Computed values

formula	symmetry	case	method	remark	change in net magnetic moment per vacancy [μB]
CaN<sub>27</sub>Nb<sub>6</sub>Zr<sub>20</sub>	Fm-3m, no. 225	neutral N vacancy (VN)	DFT-PBEsol	-	0.00
GeNiO<sub>4</sub>Zn	P4<sub>1</sub>22, no. 91	neutral O vacancy (VO)	r²SCAN+U	-	0.00
La<sub>8</sub>O<sub>24</sub>Ru<sub>4</sub>ScTi<sub>3</sub>	P-1, no. 2	neutral O vacancy (VO)	DFT-r2SCAN	-	-0.09
InGaAs2	Pna21	neutral Ga vacancy	DFT-r2SCAN	-	0.00
Zr7Ta2N9	Fm-3m	neutral N vacancy	DFT-r2SCAN	-	0.00
CuHf<sub>3</sub>InIrPtSbSn	P3m1, no. 156	neutral Cu vacancy (VCu)	DFT-r2SCAN	-	0.00
O<sub>5</sub>PaV	Pma2, no. 28	neutral O vacancy (Vac<sub>O</sub>)	DFT-r2SCAN	-	2
CuHf<sub>2</sub>N<sub>3</sub>	R-3m, no. 166	neutral N vacancy (VN)	DFT-r2SCAN	-	0.00
H<sub>6</sub>RuSr<sub>2</sub>	Fm-3m, no. 225	neutral Ru vacancy (VRu)	DFT-r2SCAN	-	0.00
BiLaO<sub>2</sub>Se	P4/mmm, no. 123	neutral Bi vacancy (VBi)	DFT-r2SCAN	unsure	0.00
ThSnSe3	Cmcm	neutral Se vacancy	r²SCAN+rVV10	-	0.00
As<sub>2</sub>O<sub>11</sub>Ti<sub>3</sub>	C2/c, no. 15	neutral O vacancy (VO)	DFT-HSE06	-	0.00